We ran HSE06@PBE on the (001) facet of MgC2 (space group I4/mmm, tetragonal) (11.2 Å film) and found that its calculated band gap is 3.5 eV.

We ran PBEsol on the (010) facet of MgCoF4 (space group Cmmm, orthorhombic) (13.2 Å film) and found that its surface energy is 0.6 J/m².